Calculated properties

Task: estimate the DFT (PBEsol) result for AlGaO3 in R3c.
Answer: a-axis lattice constant 4.890 Å, unit-cell parameter c 13.20 Å, mass density 5.273 g cm⁻³ and nearest-neighbor distance averaged over all atoms 1.885 Å

Q: What does DFT (PBE) give for YLa3O6 in Pm?
A: The a-axis lattice constant is 6.111 Å, the unit cell dimension b is 3.896 Å, the unit-cell parameter c is 6.692 Å, the mass density is 6.269 g cm⁻³, the nearest-neighbor distance averaged over all atoms is 2.351 Å and the β (conventional cell) is 90.44 degrees.

Task: estimate the DFT (PBE) result for TiNb2N3 in I4/mmm.
Answer: a-axis lattice constant 3.091 Å, unit-cell parameter c 13.09 Å, mass density 7.323 g cm⁻³, nearest-neighbor distance averaged over all atoms 2.149 Å, shortest center-to-vertex distance in the N coordination polyhedron 2.111 Å and longest N bond length in the first coordination shell 2.232 Å

Q: What does r2SCAN+D3(BJ) give for W3NbSe8 in Pmm2?
A: The a-axis lattice constant is 3.339 Å, the unit cell dimension b is 12.94 Å, the unit-cell parameter c is 5.786 Å, the mass density is 8.480 g cm⁻³, the nearest-neighbor distance averaged over all atoms is 2.537 Å and the shortest center-to-vertex distance in the Se coordination polyhedron is 2.522 Å.